Computed values

We ran HSE06 on Al<sub>4</sub>PAsSb<sub>2</sub> [Amm2, orthorhombic] and found that its E<sub>f</sub> is -0.42 eV atom⁻¹. When a 2D sheet of In<sub>2</sub>TeSe [P-3m1, trigonal] (1-layer slab) is calculated with evGW0@r2SCAN, the computed E<sub>g</sub> is 2.69 eV. We ran PBEsol on the (110) surface plane of AlMn [Pm-3m, cubic] (film thickness 18.5 Å) and found that its net spin moment is 1.02 μB/atom. We ran PET-OMat-S (machine-learned potential) on the Sn<sub>Te</sub> defect in B8 MgTe (1/36 substitution) and found that its substitution energy E<sub>sub</sub> is 3.09 eV. We ran CAM-B3LYP on the Ba<sub>Rb</sub> defect in OsRbCsO<sub>4</sub> [I-4, tetragonal] (1/4 substitution) and found that its computed max. energy gap near E<sub>F</sub> is 3.413 eV, its computed HOMO-LUMO energy gap ΔE<sub>HL</sub> is 1.607 eV, its total spin magnetic moment of the cell is 1 μ_B and its maximum local spin moment is 0.120 μ_B. We ran N12 on the Sn<sub>In</sub> defect in InAg<sub>7</sub> [Fm-3m, cubic] (1/4 substitution) and found that its mean density of states in a window of roughly ±0.4 eV centred on E<sub>F</sub> is 0.247 states/eV per atom. We ran SevenNet-0 (machine-learned potential) on Cu<sub>2</sub>Pt<sub>3</sub>W [P4/mmm, tetragonal] and found that its atomic volume is 14.5 Å^3/atom. When the neutral V<sub>Sb</sub> defect (site 3 of 3) in a sheet of BiSbSeTe<sub>2</sub> (calculated in a cell of 30 atoms) is calculated with r2SCAN+D3(BJ) (remark: doubtful: the cell, or its vacuum, may be too small for this result), the electron work function is 5.32 eV. When the Pd<sub>Pt</sub> defect (site 3 of 4) in Pt<sub>3</sub>CoFe<sub>2</sub> [P4/mmm, tetragonal] (with 16.7% palladium) is calculated with optB86b-vdW, the mean density of states in a window of roughly ±0.4 eV centred on E<sub>F</sub> is 0.946 states/eV per atom, the spin polarization P close to the Fermi level is -44.02 %, the total spin magnetic moment of the cell is 16.95 μ_B and the maximum local spin moment is 2.825 μ_B. We ran HSE06 on the neutral Al<sub>B</sub> defect (3-fold site) in AlMn<sub>3</sub>B<sub>4</sub> [Pmmm, orthorhombic] (32-atom supercell, referenced to the pure elements) (remark: doubtful: it includes the strain energy of another functional's geometry) and found that its formation enthalpy is 5.10 eV. We ran r2SCAN+rVV10 on the neutral V<sub>Pt</sub> defect (next to 2 Ni and 7 Y) in NiPt<sub>2</sub>Y<sub>3</sub> [P2<sub>1</sub>/m, monoclinic] (calculated in a cell of 24 atoms) and found that its mean density of states in a window of roughly ±0.4 eV centred on E<sub>F</sub> is 0.652 states/eV per atom. We ran LDA on the neutral V<sub>Hf</sub> defect (site 2 of 3) in Hf<sub>3</sub>Se<sub>2</sub>Te<sub>4</sub> [P3m1, trigonal] (36-atom supercell, referenced to the pure elements) (remark: doubtful: it includes the strain energy of another functional's geometry) and found that its formation enthalpy is 4.59 eV. We ran LDA on the (11-20) surface plane of Mg<sub>3</sub>N<sub>2</sub> [R-3c, rhombohedral] (film thickness 10.8 Å) and found that its VBM depth below vacuum is 2.76 eV. When the neutral V<sub>C</sub> defect (next to 6 Ta) in MoTa<sub>2</sub>Zr<sub>2</sub>C<sub>5</sub> [C2/m, monoclinic] (calculated in a cell of 30 atoms) is calculated with HSE06, the mean density of states in a window of roughly ±0.4 eV centred on E<sub>F</sub> is 0.233 states/eV per atom. When the Pd<sub>Co</sub> defect in Ga<sub>9</sub>Co<sub>2</sub>Sr [P6/mmm, hexagonal] (1/4 substitution) is calculated with PBEsol+DMFT, the largest paramagnetic-state d-shell local moment at long times is 0.091 μ_B and the maximum instantaneous local moment of a d shell is 1.355 μ_B. We ran LDA on Tl<sub>2</sub>Cd<sub>4</sub>Ag<sub>2</sub>S<sub>7</sub>Cl [Cm, monoclinic] (near configuration) (remark: doubtful: it includes the strain energy of another functional's geometry) and found that its binding energy E<sub>b</sub> of the defect pair (negative for attraction) is -0.568 eV.